First-principles data

Crystal  Symmetry  System  Functional  d_min(He-Co) [Å]  d_min(He-Si) [Å]  Shortest distance from He to any Co site of the undistorted host lattice [Å]  Jump length λ of the helium atom [Å]
CoSi  P213  He migration by the interstitial mechanism, at the highest saddle for diffusion in three dimensions, He next to 1 Co and 1 Si  r2SCAN  1.57  1.83  1.23  1.57